Calculated properties

formula; space group; system; functional; remark; ionization potential [eV]; experimental value
stishovite (silica); -; (100) face, thickness t = 4.2 Å; PBE0@PBE; -; 10.7; SiO2 (amorphous): ionisation energy 9.4 eV
wurtzite indium arsenide(10-10) surface; -; thickness t = 3.7 Å; GGA-PBEsol; -; 5.1; InAs (F-43m): ionisation energy 5.31 eV (photothreshold)
InSe (indium monoselenide); R3m; isolated sheet, 2-layer; LDA; -; 5.8; -
PtTe2 (platinum ditelluride); -; isolated sheet; HSE06; -; 5.1; -
Al2GaInN4(100) surface; I-4; thickness t = 11.5 Å; GGA-PBE; -; 4.8; -
MoWS3Te; Pmn21; isolated sheet, 2-layer; HSE06@PBE; doubtful; 6.0; -
silicon-XII(10-11) surface; -; 10.4 Å thick hydrogen-passivated film; WC; -; 4.3; -
SnSi5(11-20) surface; P3m1; 6.0 Å thick hydrogen-passivated film; GGA-PBEsol; -; 4.8; -
Ga2In2As3Sb(010) surface; Cm; thickness t = 6.3 Å; GGA-PBEsol; -; 4.9; -
SnZrS4; P2/m; isolated sheet, 2-layer; PBE+D3(BJ); -; 6.6; -
beta-zirconium nitride iodide; -; isolated sheet, 2-layer; optB88-vdW; -; 5.4; -
O3-NaCoO2; R-3m; (11-20) surface, 5.8 Å film; GGA-PBE; -; 3.2; -
TiO2 (titanium dioxide); Pnma; (010) face, thickness t = 3.8 Å; HSE06; -; 8.9; TiO2 (anatase, I41/amd): ionisation energy 7.3 eV (valence band maximum relative to vacuum)
Ga4AlP4As; Imm2; (100) surface, 7.8 Å film; PBE+D3(BJ); -; 5.4; -
AlGaS3(010) surface; C2/m; thickness t = 3.6 Å; PW91; -; 5.5; -
SnAg2BaS4(001) surface; I222; thickness t = 4.2 Å; GGA-PBE; -; 5.7; -